| Crystal | Symmetry | Method | Remark | Bulk elastic modulus [GPa] | expt. |
|---|---|---|---|---|---|
| KLiCdTe₂ | P3m1 | PET-MAD-S 1.6 (machine-learned potential) | - | 24 | - |
| FeC₂N₂SeS | Cm | rVV10 | not the ground state | 25 | - |
| LuTaN₂O | Pmc2₁ | PBEsol | - | 171 | - |
| BaPtZnIn | R3m | PET-OMAD-S (machine-learned potential) | - | 51 | - |
| BeZn3S4 | I-42m | PBEsol | - | 83 | - |
| Sr₂MgAlIn₂ | Cm | PBEsol | - | 39 | - |
| La2Mn4AlGa3C2 | I4mm | MACE-MPA-0 (machine-learned potential) | - | 101 | - |
| Zn4SSeTe2 | P3m1 | PBEsol | - | 58 | - |
| Mn₃FeAl₄ | P4/mmm | r2SCAN | doubtful: it relaxed to a cell whose proportions differ from the given one's by over 8% | 106 | - |
| rock-salt calcium selenide | Fm3̄m | LDA | - | 57 | bulk modulus 52 GPa (298 K, isothermal) |
| LaGd₂In₃ | P4/mmm | PET-OMat-S (machine-learned potential) | doubtful: it relaxed to a cell whose proportions differ from the given one's by over 8% | 50 | - |
| HfPdZn₂ | F4̄3m | HSE12 | - | 133 | - |
| Zr₄PtAg | P4/mmm | PBEsol | - | 130 | - |
| YSc₂InN₄ | I4/mmm | PET-OMAD-S (machine-learned potential) | - | 183 | - |
| LiYAuAl | F4̄3m | LDA | - | 96 | - |
| HfSn₂SSe₅ | P3m1 | rVV10 | - | 35 | - |
| B₅N₄P | I4̄ | PBEsol | - | 308 | - |
| Hf₃FeCo₂Pt₆ | C2/m | PBEsol | doubtful: it relaxed to a cell whose proportions differ from the given one's by over 8% | 237 | - |
| SrMg5P4 | P-3m1 | optB88-vdW | - | 60 | - |
| YLuV₂O₈ | I4̄ | SevenNet-0 (machine-learned potential) | - | 143 | - |
| LiZnP (lithium zinc phosphide) | F4̄3m | PBEsol | - | 70 | - |
| Hf₂InN | R3m | PET-OMat-S (machine-learned potential) | - | 140 | - |
| WCu5 | R32 | HSE06 | - | 152 | - |
| Ti2Os | P-3m1 | PBEsol | - | 203 | - |
| Ti₄Ru₃Al | Pmmm | PET-OMat-S (machine-learned potential) | - | 175 | - |
| Sr₄ZnCuO₆ | C2/m | PBEsol | - | 104 | - |
| ZrMoSi | Pnma | r2SCAN | - | 188 | - |
| Ba₂AuO₂Cl | R3̄m | PBEsol | - | 47 | - |
| ordered SrSe₀.₂₅S₀.₇₅ | Pm3̄m | PET-OMat-S (machine-learned potential) | - | 44 | - |
| ordered CaSi₁.₅Ge₀.₅O₅ | P1̄ | rigid-ion Morse (force field) | - | 160 | - |
| MoAl5 | P6322 | PBEsol | - | 127 | - |
| Na₂SrSnCl₆ | R3 | PBEsol+D3 | doubtful: it relaxed to a cell whose proportions differ from the given one's by over 8% | 22 | - |